Calculated properties

When Au₂CuBa₂ [C2/m] is calculated with r2SCAN meta-GGA, the ρλ figure of merit along the worst transport axis is 34.0 ×10⁻¹⁶ Ω m².